Simulation summary

r2SCAN+U predicts that CuNiCrO₄ [Imma, No. 74] has a log moment slope with log volume of 0.45 and a hydrostatic bulk modulus of 188 GPa.
r2SCAN gives LaPt₄Zn [Cmmm, No. 65] a plasma frequency of 5.25 eV, a rms Fermi velocity of 6.86 ×10⁵ m/s, a resistivity times mean free path of 12.8 ×10⁻¹⁶ Ω m², a lowest plasma frequency of 4.56 eV, a highest plasma frequency of 6.03 eV and a resistivity times mean free path along best axis of 10.0 ×10⁻¹⁶ Ω m².
r2SCAN+rVV10 predicts that MgHg₂S₃ [Imm2, No. 44] has a nearest neighbours (Mg–S) of 2.44 Å and a nearest neighbours (Hg–S) of 2.55 Å.
r2SCAN gives LaPtAl [Pnma, No. 62] an electrons per atom (filled shells, La 5d) of 2.2, a band centre from the Fermi level (filled shells, La 5d) of -2.80 eV, an electrons per atom (filled shells, La 4f) of 0.2, a band centre from the Fermi level (filled shells, La 4f) of -2.30 eV, an electrons per atom (filled shells, Pt 5d) of 8.9 and a band centre from the Fermi level (filled shells, Pt 5d) of -3.85 eV.